Computed values

Compound	Symmetry	Case	Theory	Remark	Result
gas-phase dissociative ionization e⁻ + SnMeBr2 → SnBr2 + CH3⁺ + 2 e⁻	-	-	B2GP-PLYP-D3(BJ)//ωB97X-D3(BJ)	not checked against measurements	thermodynamic threshold (T = 0 K) 10.68 eV
SiF3* → SiF2* + F* on Ru(0001)	-	-	r²SCAN+rVV10//rev-vdW-DF2	the same calculation in rev-vdW-DF2 missed its lab check	activation energy from the adsorbed reactant 1.16 eV
the gas-phase dissociative electron attachment e⁻ + AlFI → AlF + I⁻	-	-	ωB97M-V//ωB97X-D3(BJ)	not checked against measurements	thermodynamic threshold (T = 0 K) -1.71 eV
amorphous SiBCN with 8% H (modelled as Si28B24N54C8H10)	-	reaction Si-C + H2O → Si-OH + H-C of one molecule with one Si-C bond, at one 1.9 Å bond picked as typical, with the attacked Si bonded to 2 N and 2 C, and the leaving C to 2 B and 2 Si at angles of 95°, 115° and 130° to the bond	r²SCAN+rVV10	this method missed its lab check on reaction energies; the glass is a bond-switching model; other bonds change too; this glass's gap and easiest reactions may be those of defects; the attacked bond doesn't fully break	E(product) − E(empty glass) − E(free molecule) 1.59 eV
HfO2	Pca21	interstitial O next to interstitial O, in its lowest form at each charge	hybrid DFT (HSE06)	not checked against measurements	ε(0/-2) − E_VBM at ΔV/V = -1.5% (hydrostatic) 2.296 eV; ε(0/-2) − E_VBM at ΔV/V = +1.5% (hydrostatic) 2.273 eV; (0/-2) charge transition level above the VBM at -2% biaxial strain in the (001) plane 2.186 eV; (0/-2) charge transition level above the VBM at +2% biaxial strain in the (001) plane 2.311 eV; (0/-2) charge transition level above the VBM at -1% strain under uniaxial stress along [100] 2.237 eV; (0/-2) charge transition level above the VBM at +1% strain under uniaxial stress along [100] 2.325 eV
monoclinic (P21/c) Hf0.5Zr0.5O2 with Ce on 6.25% of the cation sites	-	clamped to the polar phase's (111) plane at 0% biaxial strain, in its own lowest orientation, one quasi-random Hf15Zr15Ce2O64 cell	r²SCAN+rVV10	the monoclinic phase is strongly distorted	average transverse effective charge Z*_T of Ce 5.42 e; average transverse effective charge Z*_T of Hf 5.29 e; average transverse effective charge Z*_T of Zr 5.34 e; average transverse effective charge Z*_T of O -2.66 e
the gas-phase reaction WO2(NEtMe)2 → WO2(NEtMe) + NEtMe	-	-	r²SCAN-D4//PBE0-D3(BJ)	not checked against measurements	bond dissociation enthalpy (BDE) at 298 K 348.9 kJ/mol
orthorhombic (Pca2_1) Hf0.5Zr0.5O2(001) ferroelectric capacitor with Mo(110) electrodes at zero bias	-	single-domain ordered alloy film of 8 cation planes, atomically sharp contacts to bcc molybdenum strained to match it, P with respect to cubic fluorite, 1/2 additional nitrogen per outermost cation at the upper contact, polarized toward that contact	r²SCAN+rVV10	not checked against measurements	Φ_n(top interface) − Φ_n(stoichiometric top interface) 0.18 eV
InGaZnO4 quenched into the amorphous state at 270 K ps⁻¹	-	O atom (neighbours Ga at 1.80 Å (which has 4 O), In at 2.05 Å (5 O), In at 2.21 Å (5 O); 3.08 Å from the defect) at interstitial H (charge -1; as H on metal; nearest metals In at 1.8 Å, In at 2.8 Å, Zn at 3.1 Å, Ga at 3.1 Å and Zn at 3.3 Å)	HSE06 ΔSCF on r²SCAN geometries	not checked against measurements; a learned potential made the glass; usually not the lowest form at this charge; without the cell's charged background, about 0.2 eV higher per unit of positive charge	ΔBE(O 1s) relative to the O mean in the defect-free film -0.30 eV
adsorbed molybdenum atom on the (310) facet of bcc molybdenum	-	bulk-truncated surface	RPBE	the same calculation in r2SCAN missed its lab check	activation energy for migration along [001] 1.55 eV; activation energy for diffusion parallel to [001] (sum of formation and migration energies) 1.85 eV; migration energy E_m for motion across [001] 2.21 eV; activation energy for diffusion perpendicular to [001] (sum of formation and migration energies) 2.51 eV
β-trisilicon tetranitride	-	substitutional Cr on the Si site, charge 0, spin 1, about Cs symmetry, nucleus: N with 2 Si at 1.73 Å and 1 Cr at 1.83 Å, 1.83 Å from the atom with the most spin	DD-PBE0 on HSE06 geometries	-	a_iso(¹⁴N) -5.73 MHz; nitrogen-14 anisotropic hyperfine parameter (A∥ − a)/2 -0.56 MHz; quadrupolar coupling constant C_Q for nitrogen-14 -1.59 MHz; spin density integrated over the atom's Voronoi cell 0.011 electrons
second TS of hydrolytic Si–O bond scission by H2O in aqueous Si(OH)3-OSiH3 (a molecular model of SiO2)	-	4 further explicit waters, in pure water, associative path; at this point: H transfer	ωB97M-V/SMD//B3LYP-D4	-	Wiberg bond order (WBO) of the silicon–oxygen bond to the leaving group 0.42; IAO charge on the central Si atom 1.87 e; IAO partial charge of the leaving oxygen atom -0.90 e